Q: What does transition-state theory on ωB97M-V//r²SCAN+rVV10 give for the reaction O-H* + Hf(NMe2)4 → O-Hf(NMe2)3* + HNMe2 (Hf(NMe2)4 = tetrakis(dimethylamido)hafnium) at a full inhibitor layer of bis(dimethylamino)dimethylsilane (bound by SiMe2(NMe2)2 + H* → SiC4H12N* + C2H7N; 2.1 per nm²) on a-SiO2 slab with 4.1 surface OH per nm² (1.45 nm² cell, gas at 10 Pa) (remark: not checked against measurements; one patch of a glass that a learned potential made; the slab has a lower form; with estimated vibrations)?
A: The log10(r_net / s⁻¹) per site at 150 °C, competing reactions neglected is -0.1, the log10(r_net / s⁻¹) per site at 250 °C, competing reactions neglected is -0.9 and the log10(r_net / s⁻¹) per site at 350 °C, competing reactions neglected is -1.4.